DFT results

Q: What does r2SCAN give for Sc12Fe12B48F in P2/m, no. 10 (non-spin-polarized)?
A: The formation enthalpy is -0.61 eV atom⁻¹.